First-principles data

Crystal  Symmetry  Functional  Remark  Longitudinal speed of sound in a polycrystal [km/s]  Transverse speed of sound in a polycrystal [km/s]  Elastic Debye temperature [K]
Li2MnO2  Immm  GGA-PBEsol  not the ground state  7.050  4.040  628.8